Computed values

Within B2GP-PLYP-D3(BJ)//ωB97X-D3(BJ), gaseous FeCl2(CO)4 (name: tetracarbonyldichloroiron) is found to have a singlet–quintet electronic energy gap (E_quintet − E_singlet) of 0.80 eV.
gaseous Cr(CO)4 (name: tetracarbonylchromium) was studied in r2SCAN-D4//ωB97X-D3(BJ), where its singlet–quintet electronic energy gap (E_quintet − E_singlet) equals 0.63 eV.
Within PBE0-D3(BJ)//ωB97X-D3(BJ), gaseous MnCp2⁻ (singlet, anion of: bis(cyclopentadienyl)manganese) is found to have a singlet–quintet electronic energy gap (E_quintet − E_singlet) of 0.22 eV and an electronic energy of the septet relative to the singlet of 0.12 eV.